First-principles data

When Sn2GeSi [C2/m] is calculated with PBE, the formation energy per atom is 0.12 eV per atom. When P incorporated on the Se sublattice (site 2 of 2) in ε-indium(II) selenide (1 in every 16 substituted) is calculated with LDA (remark: doubtful: it includes the strain energy of another functional's geometry), the substitutional energy is 1.49 eV. When a 2D slab of ordered In$_{0.5}$Ga$_{0.5}$Se [R3m, rhombohedral] (1 monolayer) is calculated with PBE+D3 (remark: doubtful), the ionization potential (IP) is 6.05 eV. We ran PBE on Sn incorporated on the Sb sublattice in gallium(III) antimonide-I (1 in every 16 substituted) (remark: doubtful) and found that its net spin magnetic moment per cell is 0.198 μB and its maximum local spin moment is 0.009 μB. When L10 CuNi [P4/mmm] is calculated with LAK (remark: doubtful: it includes the strain energy of another functional's geometry), the enthalpy of mixing ΔH$_{mix}$ with respect to pure Fm$\bar{3}$m nickel and Fm$\bar{3}$m copper is 126.3 meV/atom. When hexagonal LaLuRh6B4 (lanthanum lutetium rhodium boride) [P6/mmm] is calculated with LAK, the electronic DOS in a window of about ±0.4 eV centered on the Fermi energy is 0.351 states/eV per atom. When ordered Mg$_{0.5}$Zn$_{0.5}$O [R$\bar{3}$m, rhombohedral] is calculated with MACE-MPA-0 (machine-learned potential), the average volume per atom is 9.9 Å^3/atom. When the neutral Si vacancy (site 1 of 4) in ordered Hf$_{0.25}$Ti$_{0.75}$Si [Pm, monoclinic] (32-atom supercell) is calculated with PBEsol, the electronic DOS in a window of about ±0.4 eV centered on the Fermi energy is 0.517 states/eV per atom.